Computed values

According to LDA+SOC, SnPbGe₇Si (Cm, no. 8) (remark: doubtful: it includes the strain energy of another functional's geometry) has an energy of mixing from Sn2Ge7Si and Pb2Ge7Si in the Cm structure of 1.664 meV/atom.